Relaxed structures from a DFT study of interstitial H in amorphous In2O3 (in cells of 150 atoms)

They can include metastable forms and reference structures, such as a clean host or a free molecule. Learned potentials proposed many of the starting structures, and made any amorphous part.

A periodic cell (HIn60O90, charge +1), relaxed in r2SCAN:
151
Lattice="12.4864 0 0 0 12.4864 0 0 0 12.4864" pbc="T T T"
O 1.754 10.834 0.06
In 8.316 3.132 0.309
In 11.239 4.885 0.327
O 6.196 3.824 0.408
O 4.658 0.056 0.497
In 2.517 0.324 0.526
O 9.025 5.164 0.462
O 3.31 4.598 0.737
In 11.767 1.655 0.945
In 2.649 6.557 0.891
O 11.121 6.944 0.924
O 6.718 7.123 0.936
In 8.897 7.155 1.114
O 9.77 12.298 1.131
In 4.926 2.242 1.191
O 1.31 8.102 1.168
O 12.388 3.688 1.626
O 3.884 9.848 1.66
In 10.732 10.524 1.703
In 5.952 5.377 1.927
In 5.544 8.631 1.858
O 9.189 9.046 1.859
O 6.836 11.178 1.956
In 7.936 0.575 2.127
O 2.952 1.923 2.055
O 4.341 6.831 2.242
O 8.45 2.643 2.301
In 1.833 9.933 2.283
O 12.197 0.629 2.633
In 4.737 11.729 2.641
O 2.496 11.926 2.571
In 2.826 3.956 2.662
In 12.416 7.333 2.682
O 12.263 9.559 2.722
O 5.879 1.159 2.792
O 4.944 3.789 2.902
O 1.69 5.839 2.905
O 7.665 5.66 3.128
O 10.802 5.78 3.318
In 8.376 9.755 3.562
In 1.578 1.01 3.667
In 12.278 4.286 3.683
O 6.562 8.586 3.695
In 8.975 4.111 3.813
O 10.27 11.126 3.77
O 2.408 8.699 3.905
O 1.583 3.205 4.114
O 8.497 0.551 4.235
In 3.312 6.88 4.151
In 10.722 0.714 4.265
O 10.678 2.96 4.331
In 5.965 2.574 4.392
H 8.258 12.101 4.525
O 4.554 11.118 4.64
O 12.389 7.729 4.773
In 11.625 9.817 4.831
In 7.089 6.678 4.931
O 5.101 6.244 4.969
O 9.707 8.663 4.962
O 0.01 1.251 5.243
O 7.689 10.786 5.206
O 0.809 11.017 5.196
O 7.785 3.143 5.304
In 10.579 6.69 5.294
O 2.775 1.065 5.507
In 5.839 9.676 5.494
O 8.85 5.604 5.619
O 12.059 4.976 5.744
In 2.334 9.657 5.734
O 4.72 3.502 5.759
O 2.554 5.656 5.786
O 6.005 1.114 6.027
In 2.633 3.227 5.96
O 4.131 8.626 6.199
In 8.071 1.093 6.4
In 11.522 2.916 6.45
O 7.239 8.242 6.379
In 4.411 12.324 6.416
O 10.172 1.124 6.529
In 0.836 6.583 6.549
In 1.073 0.173 6.624
In 8.915 9.796 6.658
In 4.443 5.671 6.9
O 10.966 10.399 6.97
O 2.67 11.279 7.126
O 1.012 2.861 7.234
O 1.369 8.515 7.233
In 8.321 4.366 7.282
O 11.271 7.291 7.251
O 6.523 5.561 7.351
O 5.562 10.651 7.507
In 5.308 2.647 7.633
O 8.373 11.821 7.753
O 7.513 2.496 7.94
O 3.541 3.952 7.89
O 10.428 3.875 8.05
O 4.067 0.984 8.207
In 12.105 9.08 8.245
In 10.46 12.222 8.228
In 7.369 7.319 8.266
In 4.446 8.898 8.262
O 12.436 0.564 8.384
O 3.874 6.927 8.536
O 8.63 9.113 8.622
O 0.83 5.923 8.691
In 1.669 4.012 8.818
O 8.861 5.965 8.764
In 11.07 6.046 8.885
In 7.045 10.727 9.074
In 2.543 11.252 9.14
O 0.652 10.564 9.298
O 6.199 8.604 9.437
O 9.604 1.155 9.799
O 5.632 2.784 9.769
In 7.491 1.715 9.946
In 2.468 6.783 10.038
O 11.312 7.987 9.97
O 3.878 10.007 9.97
O 10.571 10.979 9.986
In 10.477 3.114 10.092
O 0.289 3.182 10.217
O 6.178 12.435 10.205
In 0.546 1.135 10.315
In 4.388 1.111 10.275
O 2.915 4.724 10.464
O 2.454 0.263 10.558
O 6.339 5.783 10.636
In 9.58 9.187 10.561
O 8.372 3.472 10.679
O 10.68 5.164 10.731
In 8.467 5.579 10.833
O 1.561 8.451 10.879
In 4.952 4.284 11.097
O 8.105 10.774 11.082
In 0.031 10.71 11.225
In 6.117 7.711 11.379
O 8.479 7.641 11.452
In 9.607 12.318 11.489
O 11.773 0.165 11.716
O 3.883 2.462 11.799
O 3.888 7.341 11.761
In 12.383 7.712 11.906
In 3.337 9.436 11.936
In 1.786 3.75 12.021
O 0.833 5.7 12.138
O 7.685 1.018 12.316
O 10.479 2.784 12.275
O 5.604 9.534 12.272
O 11.176 9.584 12.3
In 6.455 11.485 12.258
O 1.158 1.8 12.387

A periodic cell (HIn60O90, charge +1), relaxed in HSE06:
151
Lattice="12.4864 0 0 0 12.4864 0 0 0 12.4864" pbc="T T T"
O 1.759 10.842 0.029
In 8.323 3.139 0.312
In 11.237 4.902 0.321
O 6.196 3.816 0.425
O 4.64 0.051 0.509
In 2.519 0.313 0.53
O 9.02 5.183 0.458
O 3.281 4.584 0.723
In 11.8 1.695 0.926
In 2.65 6.546 0.886
O 11.121 6.957 0.891
O 6.742 7.122 0.954
In 8.918 7.2 1.03
O 9.75 12.249 1.123
In 4.915 2.238 1.19
O 1.318 8.088 1.187
O 12.365 3.706 1.63
O 3.882 9.832 1.657
In 10.722 10.508 1.722
In 5.955 5.368 1.933
In 5.54 8.613 1.865
O 9.197 9.032 1.887
O 6.806 11.219 1.905
In 7.935 0.562 2.116
O 2.943 1.912 2.053
O 4.348 6.815 2.232
O 8.479 2.615 2.282
In 1.851 9.913 2.308
O 12.19 0.683 2.624
In 2.813 3.943 2.643
In 4.744 11.729 2.633
O 2.483 11.915 2.569
In 12.415 7.331 2.683
O 12.276 9.556 2.719
O 5.878 1.172 2.781
O 4.917 3.785 2.893
O 1.718 5.836 2.893
O 7.588 5.568 3.218
O 10.879 5.832 3.31
In 8.406 9.665 3.615
In 1.577 1.013 3.659
In 12.263 4.275 3.685
O 6.554 8.591 3.693
In 8.925 4.049 3.834
O 10.305 11.113 3.788
O 2.444 8.712 3.938
O 1.579 3.21 4.106
In 3.283 6.86 4.127
O 8.525 0.531 4.223
In 10.732 0.711 4.256
O 10.664 2.97 4.338
In 5.928 2.556 4.386
H 8.3 12.085 4.51
O 4.607 11.152 4.639
O 12.401 7.735 4.782
In 11.646 9.806 4.836
O 5.052 6.292 5
In 7.053 6.604 5.004
O 9.743 8.652 4.997
O 0.005 1.236 5.238
O 7.72 10.761 5.199
O 0.816 10.988 5.236
O 7.745 3.111 5.299
In 10.594 6.672 5.289
O 2.759 1.058 5.5
In 5.852 9.682 5.489
O 8.877 5.567 5.619
O 4.699 3.49 5.745
O 12.057 4.966 5.739
O 2.533 5.675 5.789
In 2.333 9.641 5.778
O 6.011 1.109 6.023
In 2.622 3.217 5.954
O 4.147 8.694 6.248
In 8.073 1.11 6.39
In 11.516 2.921 6.45
O 7.259 8.239 6.36
In 4.417 12.324 6.426
O 10.171 1.147 6.541
In 1.077 0.166 6.612
In 0.823 6.582 6.552
In 8.931 9.814 6.663
In 4.412 5.695 6.909
O 10.965 10.398 6.997
O 1.003 2.867 7.227
O 1.343 8.509 7.245
O 2.674 11.292 7.161
In 8.332 4.379 7.3
O 6.536 5.601 7.282
O 11.266 7.265 7.256
O 5.601 10.664 7.522
In 5.317 2.665 7.607
O 8.389 11.841 7.744
O 7.515 2.521 7.933
O 3.53 3.972 7.865
O 10.428 3.882 8.06
O 4.101 1.03 8.168
In 7.387 7.346 8.248
In 12.085 9.061 8.245
In 10.461 12.237 8.237
In 4.487 8.921 8.286
O 12.46 0.512 8.387
O 3.883 6.952 8.534
O 8.628 9.138 8.613
O 0.83 5.921 8.692
In 1.666 4.022 8.798
O 8.842 5.972 8.77
In 11.066 6.046 8.894
In 7.067 10.764 9.07
In 2.474 11.187 9.164
O 6.221 8.588 9.446
O 0.607 10.502 9.36
O 5.632 2.803 9.743
O 9.595 1.175 9.801
In 7.484 1.739 9.944
In 2.492 6.771 10.03
O 11.295 7.993 9.971
O 3.855 9.994 9.974
O 10.539 11.017 10.017
In 10.469 3.12 10.098
In 4.38 1.123 10.227
O 0.3 3.175 10.196
O 6.173 12.462 10.207
In 0.56 1.143 10.299
O 2.923 4.717 10.449
O 2.457 0.269 10.495
In 9.575 9.21 10.546
O 8.368 3.481 10.69
O 10.665 5.163 10.723
O 6.333 5.775 10.674
In 8.455 5.578 10.831
O 1.586 8.398 10.898
In 4.962 4.263 11.103
O 8.079 10.786 11.064
In 12.473 10.756 11.263
In 6.108 7.705 11.387
O 8.48 7.653 11.423
In 9.579 12.343 11.498
O 11.767 0.214 11.703
O 3.921 2.449 11.781
O 3.896 7.334 11.775
In 12.394 7.723 11.9
In 3.333 9.42 11.942
In 1.781 3.762 11.99
O 0.818 5.687 12.138
In 6.432 11.482 12.246
O 7.713 1.032 12.296
O 10.491 2.808 12.273
O 5.598 9.52 12.277
O 11.175 9.585 12.31
O 1.189 1.808 12.372

A periodic cell (HIn60O90, charge -1), relaxed in r2SCAN:
151
Lattice="12.4864 0 0 0 12.4864 0 0 0 12.4864" pbc="T T T"
O 1.814 10.87 0.059
In 8.286 3.145 0.254
O 6.173 3.909 0.35
In 11.23 4.851 0.395
O 9.032 5.173 0.441
O 4.676 0.156 0.515
In 2.522 0.377 0.525
O 3.305 4.643 0.769
In 11.767 1.616 0.939
In 2.674 6.609 0.879
O 6.689 7.171 0.934
O 11.093 6.94 1.018
O 9.849 12.323 1.109
In 4.922 2.326 1.155
O 1.304 8.101 1.192
In 8.871 7.133 1.266
O 12.267 3.628 1.74
O 3.945 9.937 1.661
In 10.725 10.49 1.688
In 5.957 5.433 1.934
In 5.592 8.716 1.87
O 9.137 9.08 1.935
O 6.861 11.212 2.033
O 2.969 1.979 2.056
In 7.978 0.674 2.176
In 1.86 9.954 2.228
O 8.412 2.805 2.261
O 4.355 6.914 2.265
In 4.743 11.818 2.648
O 2.49 11.969 2.573
O 12.195 0.655 2.673
In 2.826 4.006 2.699
In 12.473 7.351 2.71
O 12.286 9.594 2.721
O 5.873 1.226 2.763
O 4.963 3.851 2.886
O 1.692 5.857 2.947
O 7.778 5.85 3.012
O 10.754 5.754 3.369
In 8.351 10.067 3.573
In 1.55 1.027 3.693
O 6.615 8.702 3.712
In 9.026 4.196 3.769
In 12.283 4.296 3.756
O 10.276 11.125 3.755
O 2.366 8.718 3.872
O 8.6 0.723 4.13
O 1.601 3.202 4.15
In 3.408 6.968 4.205
In 10.683 0.762 4.276
In 6.016 2.616 4.353
O 10.687 3.02 4.448
O 4.537 11.146 4.631
In 7.181 6.818 4.848
O 12.365 7.764 4.774
In 11.584 9.824 4.829
O 5.23 6.196 4.91
O 9.632 8.673 4.978
O 7.723 3.383 5.204
O 0.78 11.01 5.224
O -0.001 1.235 5.301
In 10.588 6.715 5.326
O 7.684 10.835 5.395
In 5.857 9.739 5.484
O 2.722 1.03 5.551
O 4.696 3.455 5.733
O 8.826 5.718 5.665
In 2.324 9.684 5.711
O 12.077 5.035 5.784
O 2.615 5.683 5.762
O 5.999 1.074 5.906
In 2.616 3.159 6.016
O 4.13 8.598 5.994
In 8.02 0.624 6.178
In 4.376 12.335 6.405
O 10.096 1.018 6.513
In 11.516 2.844 6.509
In 0.874 6.59 6.541
O 7.112 8.205 6.479
In 1.03 0.088 6.681
In 8.915 9.675 6.73
In 4.528 5.512 6.806
O 10.964 10.368 6.98
In 8.328 4.268 7.181
O 1.398 8.518 7.213
O 2.678 11.266 7.181
O 0.993 2.99 7.288
O 11.29 7.342 7.261
O 6.519 5.362 7.498
O 5.508 10.617 7.54
In 5.405 2.61 7.588
O 7.563 2.335 7.771
O 3.573 3.857 7.913
O 8.361 11.727 7.853
O 10.418 3.84 8.046
In 4.557 8.723 8.043
O 4.22 0.957 8.187
In 10.438 12.202 8.219
O 12.332 0.69 8.323
In 7.316 7.184 8.332
In 12.156 9.11 8.278
O 3.984 6.772 8.404
O 0.866 6.033 8.701
O 8.607 9.012 8.675
O 8.895 5.925 8.762
In 1.732 4.142 8.854
In 11.078 6.074 8.873
In 7.036 10.668 9.126
O 0.709 10.691 9.236
In 2.731 11.111 9.232
O 6.177 8.609 9.454
O 3.39 9.213 9.645
O 5.698 2.776 9.741
O 9.654 1.144 9.828
In 7.567 1.707 9.787
In 2.563 7.1 9.921
O 11.293 7.981 9.965
O 10.61 10.934 9.951
In 10.521 3.132 10.099
O 0.35 3.212 10.212
O 6.283 12.475 10.204
In 0.543 1.138 10.257
In 4.428 1.091 10.269
O 2.432 0.342 10.41
O 2.945 4.938 10.486
O 8.389 3.468 10.634
O 6.391 5.847 10.578
In 9.591 9.172 10.588
O 10.726 5.18 10.739
In 8.526 5.601 10.842
H 4.095 11.207 10.811
In 4.981 4.332 10.974
O 1.371 8.505 10.967
O 8.15 10.787 11.121
In 0.124 10.607 11.2
In 6.165 7.746 11.404
O 8.495 7.645 11.514
In 9.698 12.277 11.478
O 11.858 0.108 11.689
O 3.874 2.535 11.721
O 3.887 7.484 11.792
In 12.307 7.625 11.942
In 3.505 9.614 11.859
In 1.84 3.784 11.98
O 10.489 2.765 12.256
O 0.759 5.631 12.27
O 5.705 9.61 12.266
O 11.17 9.584 12.288
In 6.514 11.589 12.293
O 1.162 1.84 12.394
O 7.657 1.023 12.46

A periodic cell (HIn60O90, charge -1), relaxed in HSE06:
151
Lattice="12.4864 0 0 0 12.4864 0 0 0 12.4864" pbc="T T T"
O 7.657 1.015 0.027
O 1.837 10.869 0.046
In 8.293 3.133 0.26
O 6.177 3.885 0.381
In 11.226 4.845 0.394
O 9.04 5.174 0.438
In 2.545 0.368 0.549
O 4.688 0.145 0.576
O 3.281 4.646 0.746
In 11.802 1.627 0.913
In 2.698 6.62 0.862
O 6.698 7.164 0.941
O 11.121 6.928 1.042
O 9.862 12.274 1.083
In 4.929 2.313 1.175
O 1.336 8.105 1.178
In 8.871 7.123 1.26
O 12.268 3.636 1.738
O 3.971 9.938 1.679
In 10.721 10.456 1.679
In 5.957 5.421 1.926
In 5.596 8.694 1.882
O 9.149 9.048 1.956
O 2.968 1.982 2.061
O 6.891 11.235 2.051
In 7.99 0.678 2.192
O 8.475 2.789 2.249
In 1.889 9.951 2.233
O 4.367 6.903 2.258
O 2.492 11.968 2.58
O 12.2 0.705 2.663
In 2.809 4.008 2.672
In 0.033 7.367 2.683
O 12.312 9.606 2.701
In 4.776 11.819 2.663
O 5.886 1.249 2.784
O 4.937 3.865 2.887
O 1.728 5.88 2.922
O 7.738 5.837 3.027
O 10.674 5.676 3.377
In 8.358 10.055 3.577
In 1.556 1.047 3.679
O 6.611 8.713 3.717
O 10.288 11.113 3.738
In 9.018 4.187 3.754
In 12.238 4.261 3.756
O 2.387 8.724 3.89
O 8.626 0.717 4.136
O 1.596 3.221 4.137
In 3.377 6.945 4.179
In 10.697 0.754 4.265
In 5.994 2.634 4.365
O 10.671 2.997 4.476
O 4.591 11.182 4.64
O 12.337 7.738 4.724
In 7.144 6.809 4.85
In 11.581 9.806 4.811
O 5.187 6.243 4.946
O 9.655 8.683 4.98
O 7.696 3.431 5.178
O 0.002 1.217 5.284
In 10.57 6.7 5.298
O 0.765 10.964 5.257
O 7.702 10.825 5.393
O 2.713 1.036 5.543
In 5.865 9.751 5.5
O 4.676 3.46 5.739
O 8.795 5.764 5.697
In 2.312 9.658 5.743
O 12.062 5.035 5.754
O 2.594 5.711 5.764
O 6.017 1.088 5.909
In 2.598 3.16 6.008
O 4.137 8.662 6.053
In 8.031 0.619 6.171
In 4.382 12.353 6.403
O 10.104 1.014 6.528
In 11.494 2.833 6.511
In 0.842 6.569 6.54
O 7.125 8.216 6.461
In 1.026 0.076 6.652
In 8.924 9.677 6.718
In 4.49 5.544 6.825
O 10.952 10.354 6.998
In 8.297 4.3 7.167
O 11.272 7.312 7.244
O 1.348 8.498 7.197
O 2.679 11.28 7.177
O 0.968 2.999 7.267
O 6.49 5.399 7.5
In 5.397 2.638 7.577
O 5.537 10.633 7.566
O 7.554 2.381 7.758
O 3.537 3.877 7.889
O 8.367 11.752 7.851
O 10.405 3.843 8.048
In 4.572 8.757 8.085
O 4.246 0.984 8.164
In 10.444 12.192 8.222
O 12.359 0.636 8.319
In 7.333 7.212 8.302
In 12.129 9.08 8.274
O 3.953 6.815 8.412
O 0.836 6.009 8.685
O 8.6 9.038 8.662
In 1.709 4.141 8.839
O 8.866 5.927 8.776
In 11.051 6.061 8.861
In 7.055 10.694 9.125
In 2.668 11.097 9.218
O 0.675 10.635 9.263
O 6.196 8.591 9.462
O 5.692 2.792 9.72
O 3.405 9.266 9.675
O 9.648 1.152 9.838
In 7.569 1.732 9.752
In 2.57 7.094 9.935
O 11.253 7.969 9.948
O 10.588 10.944 9.969
In 10.513 3.134 10.099
O 6.306 0.025 10.212
In 0.559 1.122 10.241
In 4.441 1.089 10.239
O 0.358 3.183 10.198
O 2.449 0.336 10.345
O 2.947 4.918 10.477
In 9.579 9.174 10.576
O 8.385 3.457 10.656
O 10.709 5.173 10.729
O 6.375 5.825 10.652
In 8.51 5.594 10.846
O 1.339 8.437 10.925
H 4.131 11.252 10.893
In 4.982 4.303 10.996
O 8.14 10.795 11.108
In 0.126 10.599 11.224
In 6.181 7.745 11.414
O 8.503 7.64 11.512
In 9.705 12.275 11.472
O 11.881 0.111 11.672
O 3.915 2.502 11.727
O 3.892 7.526 11.797
In 12.293 7.596 11.921
In 3.574 9.661 11.873
In 1.833 3.787 11.958
O 10.511 2.767 12.249
O 0.736 5.608 12.256
O 5.752 9.604 12.302
O 11.183 9.558 12.28
In 6.532 11.598 12.309
O 1.202 1.831 12.383

A periodic cell (HIn60O90, charge +1), relaxed in r2SCAN:
151
Lattice="12.4864 0 0 0 12.4864 0 0 0 12.4864" pbc="T T T"
O 1.754 10.915 0.004
In 8.264 3.068 0.304
O 6.183 3.797 0.391
In 11.105 4.868 0.356
In 2.591 0.354 0.475
O 8.959 5.142 0.481
O 4.68 12.405 0.587
O 3.295 4.564 0.656
In 11.819 1.633 0.873
In 2.668 6.556 0.902
O 11.135 6.919 0.887
O 6.707 7.105 0.949
O 9.812 12.264 1.135
In 5.008 2.132 1.158
In 8.872 7.147 1.156
O 1.324 8.116 1.182
O 0.027 3.762 1.457
O 3.85 9.778 1.692
In 10.704 10.461 1.726
In 6.01 5.335 1.906
In 5.558 8.617 1.884
O 9.165 9.006 1.948
O 2.997 1.886 2.036
O 6.863 11.084 2.078
In 7.994 0.541 2.226
O 4.362 6.774 2.244
O 8.22 2.735 2.332
In 1.826 9.924 2.352
O 12.244 0.66 2.581
In 2.899 3.913 2.606
O 2.503 11.903 2.569
In 12.404 7.336 2.668
O 12.266 9.537 2.739
In 4.71 11.658 2.703
O 5.881 1.067 2.774
O 4.999 3.761 2.867
O 1.689 5.799 2.859
O 7.736 5.694 3.082
O 10.844 5.773 3.28
In 1.603 1.001 3.642
In 12.37 4.318 3.646
In 8.295 9.928 3.567
O 6.535 8.574 3.731
In 9.013 4.098 3.791
O 10.273 11.077 3.765
O 2.438 8.685 3.963
O 1.659 3.209 4.095
In 3.319 6.842 4.11
O 8.685 0.695 4.178
In 10.753 0.713 4.184
O 10.761 3.01 4.245
In 6.111 2.531 4.263
O 4.457 11.025 4.729
In 7.104 6.713 4.836
O 12.359 7.72 4.769
In 11.59 9.794 4.856
O 5.122 6.182 4.99
O 9.64 8.652 4.985
O 0.026 1.23 5.192
O 0.806 10.961 5.229
H 6.582 12.27 5.158
O 7.817 3.157 5.308
In 10.553 6.689 5.276
O 7.545 10.72 5.306
O 2.745 0.98 5.495
O 6.244 0.609 5.581
O 8.819 5.612 5.612
In 5.775 9.58 5.576
O 4.796 3.096 5.698
O 12.073 4.974 5.725
O 2.535 5.758 5.75
In 2.376 9.661 5.786
In 2.732 3.131 5.946
In 8.227 1.058 6.265
O 4.116 8.504 6.347
In 11.571 2.916 6.417
O 7.154 8.105 6.441
In 0.806 6.606 6.543
In 4.399 12.383 6.458
In 1.04 0.128 6.61
O 10.268 1.169 6.596
In 8.87 9.765 6.668
In 4.338 5.982 6.935
O 10.926 10.38 6.977
O 1.07 2.823 7.205
In 8.361 4.335 7.249
O 2.684 11.3 7.22
O 11.231 7.255 7.251
O 1.324 8.542 7.251
O 6.369 5.295 7.519
O 5.534 10.642 7.568
In 5.423 3.134 7.7
O 3.519 4.142 7.729
O 8.396 11.825 7.746
O 7.514 2.427 7.82
O 4.358 1.261 8.011
O 10.449 3.882 8.047
In 12.031 9.04 8.24
In 7.308 7.227 8.312
In 10.465 12.205 8.253
O 12.422 0.57 8.358
In 4.445 8.938 8.402
O 8.593 9.079 8.625
O 0.803 5.919 8.688
O 3.805 6.992 8.697
In 1.671 4.022 8.76
O 8.821 5.909 8.769
In 11.053 6.009 8.895
In 7.066 10.746 9.08
In 2.4 11.041 9.218
O 0.471 10.586 9.293
O 6.209 8.567 9.483
O 9.581 1.145 9.818
In 7.489 1.713 9.813
O 5.675 2.872 9.793
O 11.28 7.956 9.976
O 10.491 10.975 10.033
In 4.416 1.129 10.085
In 10.472 3.088 10.098
O 3.944 10.105 10.079
In 0.589 1.154 10.25
O 0.249 3.202 10.192
In 2.365 6.723 10.169
O 6.219 12.476 10.188
O 2.491 0.294 10.336
O 2.901 4.581 10.421
In 9.539 9.157 10.567
O 8.366 3.425 10.677
O 6.301 5.763 10.681
O 10.65 5.137 10.755
In 8.417 5.541 10.852
O 1.566 8.563 10.86
O 8.061 10.75 11.106
In 4.895 4.246 11.177
In 12.457 10.755 11.263
In 6.091 7.692 11.413
O 8.473 7.606 11.475
In 9.557 12.313 11.515
O 11.749 0.228 11.642
O 3.974 2.269 11.798
O 3.869 7.346 11.783
O 1.016 5.882 11.927
In 12.39 7.764 11.897
In 1.652 3.807 12.02
In 3.326 9.448 11.999
O 1.204 1.789 12.311
O 10.43 2.768 12.332
O 5.615 9.512 12.332
O 11.157 9.568 12.317
In 6.454 11.47 12.306
O 7.651 0.941 12.469

A periodic cell (HIn60O90, charge +1), relaxed in HSE06:
151
Lattice="12.4864 0 0 0 12.4864 0 0 0 12.4864" pbc="T T T"
O 7.665 0.923 0.006
In 8.268 3.062 0.296
O 6.189 3.774 0.413
In 11.073 4.879 0.354
In 2.604 0.352 0.49
O 8.942 5.165 0.472
O 3.271 4.549 0.649
O 4.691 12.386 0.613
In 11.848 1.668 0.838
In 2.668 6.545 0.905
O 11.13 6.927 0.857
O 6.725 7.104 0.964
In 8.885 7.198 1.061
O 9.822 12.23 1.118
In 5.021 2.114 1.17
O 1.33 8.097 1.221
O 0.01 3.787 1.431
O 3.849 9.766 1.691
In 10.708 10.447 1.726
In 6.016 5.321 1.897
In 5.538 8.585 1.889
O 3.007 1.866 2.044
O 9.182 8.995 1.959
O 6.89 11.103 2.083
In 8.017 0.538 2.23
O 4.367 6.749 2.246
O 8.318 2.7 2.297
In 1.851 9.894 2.403
O 12.246 0.729 2.562
In 2.898 3.894 2.594
O 2.493 11.885 2.573
In 12.391 7.338 2.667
O 12.28 9.541 2.735
In 4.727 11.651 2.7
O 5.899 1.075 2.782
O 4.984 3.755 2.863
O 1.718 5.776 2.861
O 7.67 5.603 3.143
O 10.904 5.807 3.272
In 1.603 0.997 3.637
In 12.369 4.318 3.646
In 8.294 9.904 3.565
O 6.529 8.566 3.725
In 8.976 4.046 3.807
O 10.288 11.072 3.754
O 2.485 8.682 4
In 10.769 0.719 4.149
O 1.656 3.203 4.088
In 3.303 6.814 4.106
O 8.721 0.696 4.181
In 6.059 2.522 4.277
O 10.758 3.031 4.26
O 4.52 11.054 4.717
In 7.074 6.684 4.844
O 12.355 7.727 4.769
In 11.585 9.785 4.848
O 5.089 6.213 5.027
O 9.657 8.655 4.992
O 0.017 1.197 5.184
H 6.575 12.28 5.162
O 7.771 3.139 5.293
In 10.552 6.684 5.268
O 7.559 10.697 5.298
O 0.804 10.914 5.255
O 2.723 0.963 5.5
O 6.257 0.611 5.598
O 8.823 5.598 5.612
In 5.783 9.58 5.579
O 4.755 3.093 5.698
O 12.067 4.973 5.719
O 2.516 5.794 5.771
In 2.356 9.617 5.834
In 2.702 3.101 5.955
In 8.241 1.086 6.251
In 11.556 2.93 6.417
O 7.161 8.092 6.418
O 4.127 8.553 6.389
In 4.399 12.373 6.454
In 1.027 0.089 6.591
O 10.266 1.214 6.637
In 0.779 6.597 6.551
In 8.883 9.781 6.656
In 4.306 5.985 6.956
O 10.923 10.382 6.991
O 1.04 2.843 7.207
O 2.689 11.287 7.22
In 8.351 4.36 7.261
O 11.215 7.241 7.253
O 1.294 8.517 7.264
O 6.356 5.3 7.515
O 5.561 10.643 7.584
In 5.412 3.145 7.684
O 3.495 4.133 7.718
O 8.414 11.854 7.73
O 7.513 2.461 7.805
O 4.398 1.255 7.991
O 10.433 3.906 8.056
In 12.019 9.037 8.239
In 7.314 7.255 8.289
In 10.465 12.224 8.256
O 12.453 0.507 8.36
In 4.467 8.946 8.427
O 8.569 9.119 8.607
O 0.787 5.916 8.698
O 3.785 7.007 8.7
In 1.657 4.036 8.756
O 8.793 5.928 8.779
In 11.038 6.017 8.903
In 7.086 10.794 9.063
In 2.386 11.06 9.217
O 0.486 10.527 9.332
O 6.211 8.527 9.492
O 9.573 1.162 9.828
In 7.49 1.738 9.782
O 5.67 2.888 9.769
O 11.262 7.97 9.97
O 10.484 11 10.043
In 4.437 1.134 10.061
In 10.463 3.101 10.098
O 3.912 10.1 10.074
O 6.243 0.021 10.178
In 0.605 1.167 10.232
O 0.24 3.195 10.179
In 2.372 6.715 10.179
O 2.505 0.339 10.26
O 2.896 4.566 10.421
In 9.532 9.179 10.535
O 8.356 3.426 10.684
O 10.63 5.142 10.751
In 8.39 5.538 10.847
O 6.281 5.741 10.755
O 1.58 8.527 10.894
O 8.053 10.763 11.087
In 4.889 4.21 11.193
In 12.445 10.788 11.271
O 8.472 7.621 11.439
In 6.071 7.684 11.423
In 9.549 12.328 11.517
O 11.761 0.262 11.62
O 4.036 2.235 11.801
O 3.871 7.355 11.807
O 1.027 5.894 11.92
In 12.396 7.775 11.894
In 1.624 3.832 12.009
In 3.32 9.449 11.997
O 1.24 1.803 12.298
O 10.435 2.783 12.318
O 5.623 9.506 12.347
O 11.18 9.577 12.316
In 6.472 11.461 12.326
O 1.782 10.95 12.425
